Calculated properties

- InAs (F-43m) with Mg on 3.12% of the In sites (5.6×10²⁰ cm⁻³), periodic array of neutral dopants, at the undoped r2SCAN+rVV10 lattice, no spin-orbit coupling: LAK on r2SCAN geometries (remark: not checked against measurements) band velocity renormalization v/v<sub>undoped</sub> at the Fermi surface (corrected for Brillouin-zone folding) 0.97, band-unfolding weight on the Fermi surface 99 %, projection of the band onto Mg atoms at the Fermi surface 0.3 %, host band weight on the substitution site before doping (at the Fermi surface) 0.8 %
- β-Ga<sub>2</sub>O<sub>3</sub> (C2/m) with 8.33% La occupancy of the Ga sublattice (N_La = 3.2×10²¹ cm⁻³), periodic array of neutral dopants, site beside 6 O, at the undoped r2SCAN lattice, no spin-orbit coupling: r2SCAN (remark: not checked against measurements) CB velocity ratio (doped/undoped, corrected for zone folding, at the E<sub>F</sub> expected for 1 e⁻ per dopant) 1, spectral weight of the unfolded conduction band at the hypothetical E<sub>F</sub> for n = N<sub>dopant</sub> 81 %, La-derived fraction of the conduction band (CB) at the nominal Fermi level for one electron per impurity 1.8 %, conduction-band character from the original atom on the dopant site before substitution, at the one-electron-per-dopant Fermi level 4.0 %
- 3C-SiC (F-43m) with As on 1.56% of the C sites (7.6×10²⁰ cm⁻³), periodic array of neutral dopants, at the undoped r2SCAN lattice, no spin-orbit coupling: r2SCAN (remark: not checked against measurements) band velocity renormalization v/v<sub>undoped</sub> at the Fermi surface (corrected for Brillouin-zone folding) 1.01, band-unfolding weight on the Fermi surface 92 %, projection of the band onto As atoms at the Fermi surface 1.8 %, host band weight on the substitution site before doping (at the Fermi surface) 0.4 %
- F-43m SiGe containing 2.2×10²⁰ cm⁻³ of C_Si defects (0.926% of Si sites), ordered alloy, periodic array of neutral dopants, at the undoped r2SCAN lattice, no spin-orbit coupling: TASK on r2SCAN geometries (remark: not checked against measurements) CB velocity ratio (doped/undoped, corrected for zone folding, at the E<sub>F</sub> expected for 1 e⁻ per dopant) 0.97, spectral weight of the unfolded conduction band at the hypothetical E<sub>F</sub> for n = N<sub>dopant</sub> 92 %, C-derived fraction of the conduction band (CB) at the nominal Fermi level for one electron per impurity 2.3 %, conduction-band character from the original atom on the dopant site before substitution, at the one-electron-per-dopant Fermi level 0.4 %
- SiGe (F-43m) with Bi on 6.25% of the Ge sites (1.5×10²¹ cm⁻³), ordered alloy, periodic array of neutral dopants, at the undoped r2SCAN lattice, no spin-orbit coupling: r2SCAN (remark: not checked against measurements) band velocity renormalization v/v<sub>undoped</sub> at the Fermi surface (corrected for Brillouin-zone folding) 1.02, band-unfolding weight on the Fermi surface 83 %, projection of the band onto Bi atoms at the Fermi surface 9.1 %, host band weight on the substitution site before doping (at the Fermi surface) 3.2 %
- P63mc phase of GaN incorporating 1.2×10²¹ Sn atoms per cm³ in place of 2.78% of its Ga atoms, periodic array of neutral dopants, at the undoped r2SCAN lattice, no spin-orbit coupling: LAK on r2SCAN geometries (remark: not checked against measurements) band velocity renormalization v/v<sub>undoped</sub> at the Fermi surface (corrected for Brillouin-zone folding) 0.93, band-unfolding weight on the Fermi surface 79 %, projection of the band onto Sn atoms at the Fermi surface 9.0 %, host band weight on the substitution site before doping (at the Fermi surface) 1.0 %
- F-43m GaAs containing 8.1×10²⁰ cm⁻³ of Te_As defects (3.7% of As sites), periodic array of neutral dopants, at the undoped r2SCAN lattice, no spin-orbit coupling: TASK on r2SCAN geometries (remark: not checked against measurements) band velocity renormalization v/v<sub>undoped</sub> at the Fermi surface (corrected for Brillouin-zone folding) 1, band-unfolding weight on the Fermi surface 97 %, projection of the band onto Te atoms at the Fermi surface 2.8 %, host band weight on the substitution site before doping (at the Fermi surface) 1.4 %
- silicon (space group Fd-3m) substitutionally doped with carbon to 3.9×10²⁰ atoms/cm³ (0.781 atomic percent), periodic array of neutral dopants, at the undoped r2SCAN lattice, no spin-orbit coupling: TASK on r2SCAN geometries (remark: not checked against measurements) CB velocity ratio (doped/undoped, corrected for zone folding, at the E<sub>F</sub> expected for 1 e⁻ per dopant) 0.97, spectral weight of the unfolded conduction band at the hypothetical E<sub>F</sub> for n = N<sub>dopant</sub> 91 %, C-derived fraction of the conduction band (CB) at the nominal Fermi level for one electron per impurity 1.8 %, conduction-band character from the original atom on the dopant site before substitution, at the one-electron-per-dopant Fermi level 0.8 %
- 4H-SiC (P63mc) with As on 1.56% of the Si sites (7.6×10²⁰ cm⁻³), periodic array of neutral dopants, site beside 4 C (quasi-cubic), at the undoped r2SCAN lattice, site symmetry 3m, no spin-orbit coupling: r2SCAN (remark: not checked against measurements; another form is close in energy, and other methods may prefer it) band velocity renormalization v/v<sub>undoped</sub> at the Fermi surface (corrected for Brillouin-zone folding) 0.92, band-unfolding weight on the Fermi surface 97 %, projection of the band onto As atoms at the Fermi surface 6.3 %, host band weight on the substitution site before doping (at the Fermi surface) 0.9 %
- silicon (space group Fd-3m) substitutionally doped with aluminum to 7.7×10²⁰ atoms/cm³ (1.56 atomic percent), periodic array of neutral dopants, at the undoped r2SCAN lattice, no spin-orbit coupling: r2SCAN (remark: not checked against measurements) band velocity renormalization v/v<sub>undoped</sub> at the Fermi surface (corrected for Brillouin-zone folding) 0.98, band-unfolding weight on the Fermi surface 87 %, projection of the band onto Al atoms at the Fermi surface 4.2 %, host band weight on the substitution site before doping (at the Fermi surface) 1.6 %
- 2H-WS<sub>2</sub>:Ta (P63/mmc, [Ta] = 5.7×10²⁰ cm⁻³, 3.12% of W sites), bulk layered crystal, periodic array of neutral dopants, at the undoped r2SCAN+rVV10 lattice, no spin-orbit coupling: r2SCAN on r2SCAN+rVV10 geometries (remark: not checked against measurements) band velocity renormalization v/v<sub>undoped</sub> at the Fermi surface (corrected for Brillouin-zone folding) 0.98, band-unfolding weight on the Fermi surface 84 %, projection of the band onto Ta atoms at the Fermi surface 5.3 %, host band weight on the substitution site before doping (at the Fermi surface) 2.1 %
- 3C-SiC:Sn (F-43m, [Sn] = 1.5×10²¹ cm⁻³, 3.12% of C sites), periodic array of neutral dopants, at the undoped r2SCAN lattice, no spin-orbit coupling: TASK on r2SCAN geometries (remark: not checked against measurements) CB velocity ratio (doped/undoped, corrected for zone folding, at the E<sub>F</sub> expected for 1 e⁻ per dopant) 1, spectral weight of the unfolded conduction band at the hypothetical E<sub>F</sub> for n = N<sub>dopant</sub> 81 %, Sn-derived fraction of the conduction band (CB) at the nominal Fermi level for one electron per impurity 4.7 %, conduction-band character from the original atom on the dopant site before substitution, at the one-electron-per-dopant Fermi level 0.9 %
- Si-doped In<sub>2</sub>O<sub>3</sub> (Ia-3, 6.25% of In sites substituted, 1.9×10²¹ cm⁻³), periodic array of neutral dopants, site beside 6 O, at the undoped r2SCAN lattice, site symmetry -3, no spin-orbit coupling: r2SCAN (remark: not checked against measurements; another form is close in energy, and other methods may prefer it) band velocity renormalization v/v<sub>undoped</sub> at the Fermi surface (corrected for Brillouin-zone folding) 0.97, band-unfolding weight on the Fermi surface 93 %, projection of the band onto Si atoms at the Fermi surface 1.1 %, host band weight on the substitution site before doping (at the Fermi surface) 3.5 %
- F-43m GaAs containing 8.1×10²⁰ cm⁻³ of Cd_Ga defects (3.7% of Ga sites), periodic array of neutral dopants, at the undoped r2SCAN lattice, no spin-orbit coupling: HSE06 on r2SCAN geometries (remark: not checked against measurements) band velocity renormalization v/v<sub>undoped</sub> at the Fermi surface (corrected for Brillouin-zone folding) 0.98, band-unfolding weight on the Fermi surface 84 %, projection of the band onto Cd atoms at the Fermi surface 4.8 %, host band weight on the substitution site before doping (at the Fermi surface) 1.0 %
- 4H-SiC (P63mc) doped with aluminum to 1.3×10²¹ cm⁻³ (2.78% of the carbon sites), periodic array of neutral dopants, site beside 4 Si (quasi-cubic), at the undoped r2SCAN lattice, site symmetry 3m, no spin-orbit coupling: r2SCAN (remark: not checked against measurements; another form is close in energy, and other methods may prefer it) band velocity relative to the undoped band's (corrected for the array's band folding, valence band, at the level that one hole per dopant would reach) 0.95, retained unfolding weight (valence band, at the level for 1 hole per dopant) 75 %, share of the band on Al (valence band, at the level that one hole per dopant would reach) 0.3 %, share of the band on the replaced atom before doping (valence band, at the level that one hole per dopant would reach) 2.0 %
- F-43m SiGe containing 7.3×10²⁰ cm⁻³ of Sb_Ge defects (3.12% of Ge sites), ordered alloy, periodic array of neutral dopants, at the undoped r2SCAN lattice, no spin-orbit coupling: HSE06 on r2SCAN geometries (remark: not checked against measurements) band velocity renormalization v/v<sub>undoped</sub> at the Fermi surface (corrected for Brillouin-zone folding) 1.01, band-unfolding weight on the Fermi surface 92 %, projection of the band onto Sb atoms at the Fermi surface 5.4 %, host band weight on the substitution site before doping (at the Fermi surface) 1.7 %
- β-Ga2O3 (C2/m) with W on 8.33% of the Ga sites (3.2×10²¹ cm⁻³), periodic array of neutral dopants, site beside 6 O, at the undoped r2SCAN lattice, site symmetry m, no spin-orbit coupling: LAK on r2SCAN geometries (remark: not checked against measurements) CB velocity ratio (doped/undoped, corrected for zone folding, at the E<sub>F</sub> expected for 1 e⁻ per dopant) 0.95, spectral weight of the unfolded conduction band at the hypothetical E<sub>F</sub> for n = N<sub>dopant</sub> 93 %, W-derived fraction of the conduction band (CB) at the nominal Fermi level for one electron per impurity 3.1 %, conduction-band character from the original atom on the dopant site before substitution, at the one-electron-per-dopant Fermi level 4.0 %
- β-Ga2O3 (C2/m) with Nb on 4.17% of the Ga sites (1.6×10²¹ cm⁻³), periodic array of neutral dopants, site beside 6 O, at the undoped r2SCAN lattice, site symmetry m, no spin-orbit coupling: HSE06 on r2SCAN geometries (remark: not checked against measurements; dopant states pin the Fermi level, so the carrier count is an estimate) CB velocity ratio (doped/undoped, corrected for zone folding, at the E<sub>F</sub> expected for 1 e⁻ per dopant) 0.99, spectral weight of the unfolded conduction band at the hypothetical E<sub>F</sub> for n = N<sub>dopant</sub> 96 %, Nb-derived fraction of the conduction band (CB) at the nominal Fermi level for one electron per impurity 0.5 %, conduction-band character from the original atom on the dopant site before substitution, at the one-electron-per-dopant Fermi level 2.1 %
- 4H-SiC (P63mc) doped with germanium to 1.3×10²¹ cm⁻³ (2.78% of the silicon sites), periodic array of neutral dopants, site beside 4 C (hexagonal), at the undoped r2SCAN lattice, site symmetry 3m, no spin-orbit coupling: LAK on r2SCAN geometries (remark: not checked against measurements; another form is close in energy, and other methods may prefer it) CB velocity ratio (doped/undoped, corrected for zone folding, at the E<sub>F</sub> expected for 1 e⁻ per dopant) 1, spectral weight of the unfolded conduction band at the hypothetical E<sub>F</sub> for n = N<sub>dopant</sub> 98 %, Ge-derived fraction of the conduction band (CB) at the nominal Fermi level for one electron per impurity 1.5 %, conduction-band character from the original atom on the dopant site before substitution, at the one-electron-per-dopant Fermi level 1.9 %
- silicon (space group Fd-3m) substitutionally doped with boron to 3.9×10²⁰ atoms/cm³ (0.781 atomic percent), periodic array of neutral dopants, at the undoped r2SCAN lattice, no spin-orbit coupling: r2SCAN (remark: not checked against measurements) band velocity renormalization v/v<sub>undoped</sub> at the Fermi surface (corrected for Brillouin-zone folding) 1, band-unfolding weight on the Fermi surface 99 %, projection of the band onto B atoms at the Fermi surface 1.3 %, host band weight on the substitution site before doping (at the Fermi surface) 0.8 %
- F-43m InP containing 7.3×10²⁰ cm⁻³ of Sn_In defects (3.7% of In sites), periodic array of neutral dopants, at the undoped r2SCAN+rVV10 lattice, no spin-orbit coupling: LAK on r2SCAN geometries (remark: not checked against measurements; its carriers are neither clearly free nor bound) CB velocity ratio (doped/undoped, corrected for zone folding, at the E<sub>F</sub> expected for 1 e⁻ per dopant) 0.98, spectral weight of the unfolded conduction band at the hypothetical E<sub>F</sub> for n = N<sub>dopant</sub> 89 %, Sn-derived fraction of the conduction band (CB) at the nominal Fermi level for one electron per impurity 11 %, conduction-band character from the original atom on the dopant site before substitution, at the one-electron-per-dopant Fermi level 2.3 %
- P63mc phase of GaN incorporating 2.7×10²¹ Be atoms per cm³ in place of 6.25% of its Ga atoms, periodic array of neutral dopants, at the undoped r2SCAN lattice, no spin-orbit coupling: TASK on r2SCAN geometries (remark: not checked against measurements) band velocity renormalization v/v<sub>undoped</sub> at the Fermi surface (corrected for Brillouin-zone folding) 0.95, band-unfolding weight on the Fermi surface 77 %, projection of the band onto Be atoms at the Fermi surface 1.3 %, host band weight on the substitution site before doping (at the Fermi surface) 1.5 %
- SiGe (F-43m) with Sn on 3.7% of the Ge sites (8.7×10²⁰ cm⁻³), ordered alloy, periodic array of neutral dopants, at the undoped r2SCAN lattice, no spin-orbit coupling: LAK on r2SCAN geometries (remark: not checked against measurements) CB velocity ratio (doped/undoped, corrected for zone folding, at the E<sub>F</sub> expected for 1 e⁻ per dopant) 1, spectral weight of the unfolded conduction band at the hypothetical E<sub>F</sub> for n = N<sub>dopant</sub> 99 %, Sn-derived fraction of the conduction band (CB) at the nominal Fermi level for one electron per impurity 2.0 %, conduction-band character from the original atom on the dopant site before substitution, at the one-electron-per-dopant Fermi level 2.0 %
- 4H-SiC:Ga (P63mc, 1.56% of C sites, [Ga] = 7.6×10²⁰ cm⁻³), periodic array of neutral dopants, site beside 4 Si (hexagonal), at the undoped r2SCAN lattice, site symmetry 3m, no spin-orbit coupling: HSE06 on r2SCAN geometries (remark: not checked against measurements; another form is close in energy, and other methods may prefer it) band velocity relative to the undoped band's (corrected for the array's band folding, valence band, at the level that one hole per dopant would reach) 0.93, retained unfolding weight (valence band, at the level for 1 hole per dopant) 79 %, share of the band on Ga (valence band, at the level that one hole per dopant would reach) 0.6 %, share of the band on the replaced atom before doping (valence band, at the level that one hole per dopant would reach) 1.2 %
- F-43m SiGe containing 8.7×10²⁰ cm⁻³ of N_Si defects (3.7% of Si sites), ordered alloy, periodic array of neutral dopants, at the undoped r2SCAN lattice, no spin-orbit coupling: HSE06 on r2SCAN geometries (remark: not checked against measurements) CB velocity ratio (doped/undoped, corrected for zone folding, at the E<sub>F</sub> expected for 1 e⁻ per dopant) 0.91, spectral weight of the unfolded conduction band at the hypothetical E<sub>F</sub> for n = N<sub>dopant</sub> 60 %, N-derived fraction of the conduction band (CB) at the nominal Fermi level for one electron per impurity 11 %, conduction-band character from the original atom on the dopant site before substitution, at the one-electron-per-dopant Fermi level 1.7 %
- P42/mnm phase of SnO<sub>2</sub> containing 1.1×10²¹ phosphorus atoms per cm³ in place of 4.17% of its tin atoms, periodic array of neutral dopants, at the undoped r2SCAN lattice, no spin-orbit coupling: HSE06 on r2SCAN geometries (remark: not checked against measurements) band velocity renormalization v/v<sub>undoped</sub> at the Fermi surface (corrected for Brillouin-zone folding) 1.03, band-unfolding weight on the Fermi surface 96 %, projection of the band onto P atoms at the Fermi surface 2.4 %, host band weight on the substitution site before doping (at the Fermi surface) 2.3 %
- P63mc phase of ZnO incorporating 2.6×10²¹ Sb atoms per cm³ in place of 6.25% of its Zn atoms, periodic array of neutral dopants, at the undoped r2SCAN lattice, site symmetry 1, no spin-orbit coupling: r2SCAN (remark: not checked against measurements; another form is close in energy, and other methods may prefer it; the mass is rough, as the band is strongly mixed) band velocity renormalization v/v<sub>undoped</sub> at the Fermi surface (corrected for Brillouin-zone folding) 0.79
- F-43m GaAs containing 8.1×10²⁰ cm⁻³ of Se_As defects (3.7% of As sites), periodic array of neutral dopants, at the undoped r2SCAN lattice, no spin-orbit coupling: LAK on r2SCAN geometries (remark: not checked against measurements) band velocity renormalization v/v<sub>undoped</sub> at the Fermi surface (corrected for Brillouin-zone folding) 0.96, band-unfolding weight on the Fermi surface 94 %, projection of the band onto Se atoms at the Fermi surface 4.5 %, host band weight on the substitution site before doping (at the Fermi surface) 1.4 %
- Hf-substituted beta-Ga<sub>2</sub>O<sub>3</sub> (C2/m, Ga-site fraction 1.67%, dopant concentration 6.3×10²⁰ cm⁻³), periodic array of neutral dopants, site beside 6 O, at the undoped r2SCAN lattice, no spin-orbit coupling: TASK on r2SCAN geometries (remark: not checked against measurements) band velocity renormalization v/v<sub>undoped</sub> at the Fermi surface (corrected for Brillouin-zone folding) 0.99, band-unfolding weight on the Fermi surface 99 %, projection of the band onto Hf atoms at the Fermi surface 0.4 %, host band weight on the substitution site before doping (at the Fermi surface) 0.9 %
- R3m InGaZnO<sub>4</sub> with 25% of the In atoms replaced by Ti (3.1×10²¹ cm⁻³), crystal with Ga and Zn in separate layers, periodic array of neutral dopants, at the undoped r2SCAN lattice, no spin-orbit coupling: HSE06 on r2SCAN geometries (remark: not checked against measurements) CB velocity ratio (doped/undoped, corrected for zone folding, at the E<sub>F</sub> expected for 1 e⁻ per dopant) 0.91, spectral weight of the unfolded conduction band at the hypothetical E<sub>F</sub> for n = N<sub>dopant</sub> 88 %, Ti-derived fraction of the conduction band (CB) at the nominal Fermi level for one electron per impurity 5.3 %, conduction-band character from the original atom on the dopant site before substitution, at the one-electron-per-dopant Fermi level 5.7 %
- Si (Fd-3m) with Sb on 3.12% of the Si sites (1.5×10²¹ cm⁻³), periodic array of neutral dopants, at the undoped r2SCAN lattice, no spin-orbit coupling: LAK on r2SCAN geometries (remark: not checked against measurements) band velocity renormalization v/v<sub>undoped</sub> at the Fermi surface (corrected for Brillouin-zone folding) 1, band-unfolding weight on the Fermi surface 98 %, projection of the band onto Sb atoms at the Fermi surface 8.5 %, host band weight on the substitution site before doping (at the Fermi surface) 3.1 %
- 3C-SiC:B (F-43m, [B] = 1.8×10²¹ cm⁻³, 3.7% of C sites), periodic array of neutral dopants, at the undoped r2SCAN lattice, no spin-orbit coupling: LAK on r2SCAN geometries (remark: not checked against measurements; its carriers are neither clearly free nor bound) band velocity relative to the undoped band's (corrected for the array's band folding, valence band, at the level that one hole per dopant would reach) 0.92, retained unfolding weight (valence band, at the level for 1 hole per dopant) 62 %, share of the band on B (valence band, at the level that one hole per dopant would reach) 17 %, share of the band on the replaced atom before doping (valence band, at the level that one hole per dopant would reach) 2.7 %